[optB88-vdW//r2SCAN+rVV10] OH-terminated amorphous SiO2 (4.1 OH nm⁻²), reaction O-H* + AlMe2(OiPr) → O-AlMe2* + iPrOH (AlMe2(OiPr) = isopropoxodimethylaluminium) at a full inhibitor layer of bis(dimethylamino)dimethylsilane (bound by SiMe2(NMe2)2 + H* → SiC4H12N* + C2H7N; 2.1 per nm²), surface cell area 1.45 nm² (remark: not checked against measurements; one patch of a glass that a learned potential made; the slab has a lower form; the top may be a constrained point on the way into the layer): transition-state energy (relative to the separated reactants) = -0.86 eV